According to DFT-PBEsol, monoclinic Y6Cr2InN3 (C2/m, No. 12) (remark: not the ground state) has an E_mix (ref. Y2InN and Y2CrN, both R-3m) of -8.702 meV per atom, a polycrystalline Poisson's ratio ν (Hill average) of 0.257, a longitudinal acoustic velocity (polycrystalline average) of 4.928 km s⁻¹, a transverse sound velocity vt of the polycrystalline aggregate of 2.819 km s⁻¹ and a Debye temperature (elastic) of 345.2 K.